LC-ωPBE-D3(BJ)/SMD//B3LYP-D4 predicts that the aqueous oxidation of the Si-H bond of Si(SiH3)(SnH3)(OH)-H (a cluster model of SiGeSn) by HO2⁻ (3 further explicit waters, etchant at 1 mol/L, multistep oxidation) (remark: this method missed its lab check) has a complexation free energy at 25 °C (reactant complex minus separated reactants) of -5.7 kJ mol⁻¹, a Gibbs energy of activation Δ‡G for TS1 measured from the isolated reactants (formation of the Si-O bond, 25 °C) of 26.5 kJ mol⁻¹, a Gibbs energy of the addition intermediate at 25 °C measured from the isolated reactants of 10.2 kJ mol⁻¹, a Gibbs energy of the second transition state relative to the separated reactants (H-O forms, Si-H breaks, O-O breaks and 2 H transfers, 25 °C) of 88.2 kJ/mol and a ΔG of the product complex vs. separated reactants (25 °C) of -448.6 kJ mol⁻¹.
ωB97M-V/SMD//B3LYP-D4 predicts that the reaction of HF with the Si(OH)2O(SiH2O)2 ring (a cluster representing strained SiO2) in water that breaks the Si–O bond of Si(OH)2-O (3 added explicit waters, c(etchant) = 1 mol/L, along the associative path) (remark: this method missed its lab check) has a complexation free energy at 25 °C (reactant complex minus separated reactants) of 20.1 kJ mol⁻¹, a Gibbs free energy of the first transition state (Si-F bond formation and 2 H transfers) relative to the separated reactants at 25 °C of 52.4 kJ mol⁻¹, a Gibbs energy of the addition intermediate at 25 °C measured from the isolated reactants of 48.0 kJ mol⁻¹ and a ΔG of the product complex vs. separated reactants (25 °C) of -1.5 kJ mol⁻¹.